Calculated properties

[PBEsol] ordered La₂PtPdAs₁.₅P₀.₅ (Pmm2): E − E(Imm2 ordering) = 0.257 meV atom⁻¹
[AM05] Cu2SiSe3 (Cc) (remark: doubtful: it includes the strain energy of another functional's geometry): E − E(Imm2 ordering) = -5.955 meV atom⁻¹
[AM05] Hg₃S₂Te (Cc), Cc ordering (remark: doubtful: it includes the strain energy of another functional's geometry): E − E(Imm2 ordering) = -0.910 meV atom⁻¹
[r²SCAN] Li₃Y₃Pd₂PtSi₃ (Cm), Cm ordering (remark: doubtful: it includes the strain energy of another functional's geometry): E − E(Imm2 ordering) = -0.172 meV atom⁻¹
[PBEsol] Cd₃S₂Te (Cm), Cm ordering: E − E(Imm2 ordering) = 0.000 meV atom⁻¹
[RPA@r2SCAN] SbAs (Pmma), Pmma order with 33% unlike pairs: E − E(Imm2 ordering) = 66.70 meV atom⁻¹
[HSE06] Mg5ZrTa3 (C2/m), C2/m order with 43% unlike pairs (remark: doubtful: it includes the strain energy of another functional's geometry): E − E(Imm2 ordering) = -4.628 meV atom⁻¹
[HSEsol] Nb₂W₂CN₂ (P1) (remark: doubtful: it includes the strain energy of another functional's geometry): E − E(Imm2 ordering) = -19.53 meV atom⁻¹